ωB97X-D3(BJ) gives the transition state for gas-phase oxidative addition of CH3CH2I to NiCl2 to give Ni(C2H5)Cl2I (triplet channel) a r_C–I (breaking bond) of 2.81 Å, a Mayer bond order of the scissile carbon–iodine bond of 0.36, a forming Ni–C bond length of 2.14 Å, a Mayer bond order between the bond-forming Ni and C atoms of 0.53, a forming Ni–I bond length of 2.42 Å and a Mayer bond order between the bond-forming Ni and I atoms of 0.94.